- SmNi₄P₂ (Pnnm, orthorhombic): LDA shear modulus 90 GPa, Young's modulus 233 GPa
- Li₂SrO₂(01-11) (P-3m1, trigonal): r2SCAN+rVV10 semilocal electron affinity -0.72 eV, semilocal ionisation energy 4.05 eV
- ScHf₂NbCo₈ (R3m, rhombohedral), neutral Sc vacancy, Sc-rich: r2SCAN formation energy 2.03 eV
- HfTaW₂C₄ (P-3m1, trigonal): r2SCAN volume 10.9 Å³ per atom
- Na2AgAs (Cmcm): HSE06 theoretical band gap 1.25 eV
- Y₂AlO₄Cl (Pbcm, orthorhombic): r2SCAN+rVV10 net magnetic moment 0.00 μB per atom
- strontium orthosilicate(301) (Pnma, orthorhombic): r2SCAN surface energy 0.98 J/m²
- Gd2HfO5 (Cmcm): HSE06 theoretical least direct gap 5.59 eV, theoretical band gap with spin-orbit coupling 5.41 eV
- LaCoSi (P4/nmm, tetragonal): r2SCAN volume 20.2 Å³ per atom
- Co₉Ga₈Sb₂(001) (C2/m, monoclinic), slab: large: RPBE (remark: relaxed again into space group P-3m1, with a volume 10% larger than its try's) adsorption energy of Cl by RPBE 0.03 eV
- Sr3ZrGe2O9 (P-3m1): HSE06 theoretical least direct gap 4.61 eV, theoretical band gap with spin-orbit coupling 4.39 eV
- Rb₄Hf₂B₇N₇F₁₂ (P3, trigonal): r2SCAN formation energy -2.65 eV per atom
- Ba5Bi2S2 (Cmc21): r2SCAN+rVV10 shear modulus 13 GPa, Young's modulus 34 GPa
- YCu31O48 (R3): r2SCAN+U density 6.07 g/cm³, energy above competing phases 222 meV/atom
- magnesium oxide(10-11) (P6₃/mmc, hexagonal): r2SCAN (remark: may be polar) surface energy 2.01 J/m² [experiment: MgO (Fm-3m): mean surface energy = 1 J/m² (298 K)]
- ordered Ba₀.₇₅Ca₀.₂₅O (R-3m, rhombohedral): HSE06 volume 19.2 Å³ per atom
- VReCo₂B₂ (Pmn2₁, orthorhombic), copper dissolved at low concentration: r2SCAN heat of solution of Cu 0.89 eV, heat of solution of Cu at saturation 0.89 eV, change of volume by one atom of Cu 1.5 Å³, excess of the heat at saturation over that from the element 0.00 eV
- tetragonal lead titanate (P4mm, tetragonal): r2SCAN density 7.60 g/cm³, energy above competing phases -27 meV/atom, cohesive energy 5.75 eV/atom [experiment: density = 7.9 g/cm³ (single crystal)]
- La₂Pd₃Ge₅(121) (Ibam, orthorhombic): r2SCAN work function 3.11 eV
- InGaO3 (Pnma): HSE06 theoretical least direct gap 3.49 eV, theoretical band gap with spin-orbit coupling 3.44 eV [experiment: InGaO3 (β-Ga2O3 type, C2/m): band gap = 3.3 eV (approximate)]
- NaLiCd2Al2F12 (P312): r2SCAN+rVV10 formation energy -3.27 eV per atom
- rutile-type zirconia: derived from HSE06, and from the study of self-trapping (r2SCAN, with the carrier's self-interaction removed), with any spin-orbit correction theoretical band gap, with any spin-orbit shift, less the depth of the self-trapped hole's level 3.69 eV
- Na12Fe12Te7SeO48 (R-3): r2SCAN+rVV10 formation energy -1.59 eV per atom
- Ca₂NbO₄ (Pbca, orthorhombic): r2SCAN bulk modulus 137 GPa